{"formula": "trigonal CNNbW", "sg": "P3m1", "case": "Ta_Nb center, doped with 11.1% tantalum", "xc": "DFT-PBE", "density of states within about 0.4 eV of the Fermi level [states/eV per atom]": 0.266}